Calculated properties

- simple cubic elemental silicon, +2.25% biaxial strain in the (001) plane, other dimensions held: optB88-vdW calculated E_gap 0.00 eV [measured: unstrained Si (cubic, Fd-3m): band gap 1.12 eV (298 K)]
- Ba2ZrPbO6 (space group C2/m): r2SCAN meta-GGA strong-absorption edge at α = 10 × 10⁴ cm⁻¹ 3.554 eV, reflectance at 589 nm 15.14 %, index of refraction n for 589 nm light 2.274, absorption index k at 589 nm 0.000, index of refraction n for 193 nm light 2.674, absorption index k at 193 nm 1.336